- Pb3HgSn2S6 [C2/m]: r2SCAN meta-GGA (remark: doubtful) effective mass of electrons 0.19 m₀
- LiAlSn2O6 [R3]: GGA-PBEsol effective mass of electrons 0.32 m₀
- Pb2Zn2STe2Se [Pm]: BEEF-vdW effective mass of electrons 0.26 m₀
- SrAl2Po4 [I422]: r2SCAN meta-GGA effective mass of electrons 0.26 m₀
- Cu2Ga2Se3S [C2]: GGA-PBEsol effective mass of electrons 0.05 m₀
- LaInSe2 [R3m]: GGA-PBEsol effective mass of electrons 1.38 m₀
- Cd2Sn2AsP3 [C2]: mTASK effective mass of electrons 0.09 m₀
- SrCa2Sb2 [P-3m1]: EV93 effective mass of electrons 0.59 m₀
- K2Li2TeSe [Pmc2_1]: WC effective mass of electrons 0.25 m₀
- ordered Ge0.125Si0.875C [P-4m2]: r2SCAN meta-GGA (remark: doubtful) effective mass of electrons 0.32 m₀
- ZnAgRhH6 [F-43m]: r2SCAN meta-GGA effective mass of electrons 0.60 m₀
- InAl3SbAs3 [P3m1]: DFT-LDA effective mass of electrons 0.08 m₀
- MgCd2Zn5S8 [P3m1]: AK13 effective mass of electrons 0.33 m₀
- KNaC2N2 [Pmc2_1]: GGA-PBEsol effective mass of electrons 1.99 m₀
- K2TeO4 [I4/mmm]: TASK effective mass of electrons 0.86 m₀
- TiSnS2Te2 [C2]: r2SCAN meta-GGA effective mass of electrons 1.04 m₀
- Al6PAs2Sb3 [P3m1]: v2-sregTM effective mass of electrons 0.17 m₀
- BeCdPo2 [Pmn21]: HISS+SOC effective mass of electrons 0.04 m₀
- CsRb3AuBr3 [Amm2]: r²SCAN+D4 effective mass of electrons 0.63 m₀
- KPbSb [P6_3mc]: LAK effective mass of electrons 0.26 m₀
- MgIn2GeN4 [Pm]: mBEEF effective mass of electrons 0.12 m₀
- RaMg2S2O [Immm]: DFT-LDA (remark: doubtful) effective mass of electrons 0.26 m₀
- Ba2Ag2Cd2S5 [C2/m]: r2SCAN meta-GGA effective mass of electrons 0.26 m₀
- ScSb3STe5 [Pm]: DFT-LDA (remark: doubtful) effective mass of electrons 0.31 m₀